| Formula | Space group | Case | Theory | Remark | Result |
|---|---|---|---|---|---|
| NbWSe3Te | P3m1 | neutral Te vacancy (site 2 of 2), 48-atom cell | HSE06 hybrid DFT | doubtful: the cells may differ in a second way, such as a distortion that only some of them made, so their differences needn't come from the stated change | density of states within about 0.4 eV of the Fermi energy 0.335 states/eV per atom |
| SbSeZr | Immm, No. 71 | - | r2SCAN meta-GGA | - | calculated bandgap 0.00 eV |
| BaGa2O4 | Cc | Sn substituting for Ga (site 1 of 2), 1 in 8 | r2SCAN meta-GGA | - | M_tot per cell 1 μB; highest spin moment of any atom 0.161 μB |
| AsGa₂In₂P₃ | Cm, No. 8 | point defect Al_In (next to 4 P), 1 in 8 | HSE06 hybrid DFT | - | calculated maximum gap around the Fermi energy 1.421 eV; calculated HOMO-LUMO energy gap ΔEHL 1.421 eV |
| MgY₂ | Cmcm, No. 63 | - | SG4 | - | density of states within about 0.2 eV of the Fermi energy 1.170 states/eV per atom |
| BiLaO₃ | P2₁/c, No. 14 | - | EV93 | - | calculated maximum gap around the Fermi energy 2.241 eV; calculated HOMO-LUMO energy gap ΔEHL 2.241 eV |
| La6RhCo2 | P-31m | (11-20) surface, 10.4 Å film | r2SCAN+rVV10 | - | density of states within about 0.2 eV of the Fermi energy 0.840 states/eV per atom |
| CaLaAgSi3 | Fmmm | - | r2SCAN+SOC | - | density of states within about 0.4 eV of the Fermi energy 0.348 states/eV per atom |
| CaGa₄O₇ | C2/c, No. 15 | point defect Ta_Ca, 1 in 4 | DFT (PBEsol) | doubtful | substitution energy E_sub 5.81 eV |
| K₂Li₂Te₄Zr | C2, No. 5 | point defect Y_Zr, 1 in 4 | HSE06 hybrid DFT | doubtful | M_tot per cell 0.500 μB; highest spin moment of any atom 0.099 μB |
| Be2HgZnTe4 | P3m1 | Bi substituting for Te (next to 1 Be and 3 Zn), 1 in 16 | r2SCAN meta-GGA | - | lattice parameter a 4.200 Å; lattice parameter c 14.22 Å; mean dopant–neighbour distance over the 4 closest atoms 2.584 Å; volume change per atom 0.050 % |
| Ti5NbTa2C6 | Amm2 | - | PET-OMAD-S (machine-learned potential) | - | cell volume per atom 11.6 Å3/atom |
| SrScPt2In | I-4m2 | Cd substituting for In, 1 in 5 | BLYP | - | density of states within about 0.4 eV of the Fermi energy 0.676 states/eV per atom |
| Ca2Pd2Cu | Immm | (100) surface, 6.4 Å film | r2SCAN meta-GGA | - | calculated bandgap 0.00 eV |
| BaScAs | P4/nmm | - | r2SCAN meta-GGA | - | density of states within about 0.4 eV of the Fermi energy 0.889 states/eV per atom |
| CrAl | Imma | (110) surface, 8.6 Å film | r2SCAN meta-GGA | doubtful: it includes the strain energy of another functional's geometry | surface energy 1.72 J/m^2 |
| Ca₂PPt | Amm2, No. 38 | (010) facet, 6.4 Å film | DFT (PBEsol) | - | surface energy 0.96 J/m^2 |
| CoLi₉Mg₂O₃ | P-3m1, No. 164 | - | r2SCAN meta-GGA | - | ΔHf -0.72 eV atom⁻¹ |
| Rh₃ScSi₇ | R-3c, No. 167 | - | rev-vdW-DF2 | - | density of states within about 0.4 eV of the Fermi energy 0.224 states/eV per atom |
| AlAu₂Zr | Fm-3m, No. 225 | point defect Ti_Zr, 1 in 8 | r2SCAN+rVV10 | - | substitution energy E_sub 0.44 eV |
| AgCa₄Pt₃ | R-3m, No. 166 | (10-10) facet, 4.3 Å film | HSE06 hybrid DFT | - | density of states within about 0.2 eV of the Fermi energy 0.357 states/eV per atom |
| La₂MgO₆Si | I4/m, No. 87 | (100) facet, 8.0 Å film | MACE-MPA-0 (machine-learned potential) | - | surface energy 0.97 J/m^2 |
| SnTaTi₂ | P4₂/mmc, No. 131 | point defect Ta_Sn×, 32-atom cell, from the pure elements | OFR2 | doubtful: it includes the strain energy of another functional's geometry | formation energy E_f 0.25 eV |
| ZrMo2VS8 | Pmm2 | - | optB88-vdW | - | density of states within about 0.4 eV of the Fermi energy 0.553 states/eV per atom |